We ran PBEsol+SOC on MnIr3 [P4/mmm] (remark: not the ground state) and found that its magnetic moment is 0.00 μB/atom.